According to r²SCAN, orthorhombic AlLi3O4Rb2 in Ibam has an energy separation between the two highest valence bands of 0.26 eV.
At the r²SCAN level, monoclinic Al2BaGeO6 in C2/c shows an energy separation between the two highest valence bands of 0.16 eV.